First-principles data

Crystal; Symmetry; Case; Functional; Result; measured
InPb2Bi; I4/mmm; (100) surface; r²SCAN; surface energy 0.30 J/m²; -
rhombohedral CaMg4SnBi2; R-3m, rhombohedral; temperature: 900, bands: hse06, carriers: electrons, doping: 19; phonons at Γ and the response to a field (r²SCAN); "static permittivity, as AMSET was given it 18.8; polar phonon's effective energy 25 meV"; -
monoclinic NiPtS2Cl2(0 0 1) surface; P2/m, monoclinic; -; r²SCAN+rVV10; ionization potential 6.30 eV; -
Sc2Cd2O; Fd-3m; (110) surface; r²SCAN+rVV10; work function 3.09 eV; -
rhombohedral Zr6Al3BC7; R3m, rhombohedral; spin-orbit: if heavy; phonons alone in r²SCAN, at 300 K; "phonon-limited resistivity at 300 K 33.37 μΩ cm; mean free path of electrons at 300 K in r2SCAN, with any correction for spin-orbit coupling 12.6 nm"; -
orthorhombic SmNiH3(1 3 1) surface; Cmcm, orthorhombic; -; r²SCAN; surface energy 1.06 J/m²; -
rhombohedral Pr2NpO4Se; R-3m, rhombohedral; -; r²SCAN+U; "highest vibration at Γ, without the longitudinal shift 542 cm⁻¹; share of the strongest infrared line in the strength of all 43 %; strength of the strongest infrared line 2883 km/mol per formula unit; strength per volume of all the infrared lines 47.76 km/mol per Å³; frequency of the strongest infrared line 275 cm⁻¹"; -
tetragonal Nb2B(1 0 0) surface; P4_2/mnm, tetragonal; -; r²SCAN; surface energy 2.67 J/m²; -
Ru2Se3S; R-3; -; HSE06; computed band gap 1.24 eV; -
monoclinic Lu4ZrGe2O12; C2/m, monoclinic; -; HSE06; energy of formation -3.10 eV per atom; -
Mg2SnAs2Se; I-4m2; -; r²SCAN; net moment 0.00 μB per atom; -
Ba4HgSi; I4; -; PBEsol; bulk modulus 20 GPa; -
trigonal TiV2C3; P-3m1, trigonal; -; linear response in PBEsol; electron-phonon coupling λ 0.69; -
orthorhombic Nb2Mo2C3; Cmmm, orthorhombic; -; r²SCAN; energy of formation -0.36 eV per atom; -
rhombohedral Ba7Sn4Sb3O21; R-3m, rhombohedral; -; r²SCAN+rVV10, for the best-conducting or the mean polarisation; energy of the lowest plasmon for the best-conducting or the mean polarisation 1.73 eV; -
cubic LiCu2Sn; Fm-3m, cubic; -; r²SCAN, from the Fermi surface; mean plasma frequency 7.67 eV; -
cubic SnO2; I-43m, cubic; -; r²SCAN+rVV10; energy of formation -1.38 eV per atom; SnO2 (rutile, P42/mnm): formation enthalpy -138.8 kcal/mol, or -2.006 eV/atom
LiC5; C2/m; -; a learned potential, harmonic, on a structure that the potential relaxed and DFT didn't; "lowest optical phonon at Γ (negative if imaginary) by a learned potential 205 cm⁻¹; highest phonon at Γ without the LO shift by a learned potential 1441 cm⁻¹; lowest phonon among the waves that double the cell (negative if imaginary) by a learned potential 81 cm⁻¹; most imaginary phonon (negative, or 0 if there is none) by a learned potential 0 cm⁻¹; top of the phonon spectrum by a learned potential 1476 cm⁻¹; mean phonon frequency by a learned potential 774 cm⁻¹"; -
trigonal ScAl2C2(01-13) surface; P-3m1, trigonal; -; r²SCAN+D4; surface energy 1.42 J/m²; -
monoclinic KV3O6(SeO3)2; Cm, monoclinic; -; r²SCAN; net moment 0.00 μB per atom; -
orthorhombic Y2W3O12; -; -; r²SCAN; bulk modulus 34 GPa; -
tetragonal Cs2SrCdBiAs; P4/nmm, tetragonal; -; r²SCAN+rVV10; volume 39.2 Å³ per atom; -
PbBi2Te4; C2/c; -; r²SCAN+rVV10; energy of formation -0.32 eV per atom; PbBi2Te4 (R-3m): formation enthalpy -0.222 eV/atom
monoclinic LuYGaSbO7; C2/c, monoclinic; -; r²SCAN; "density 7.09 g/cm³; energy above competing phases -13 meV/atom; cohesive energy 5.89 eV/atom"; -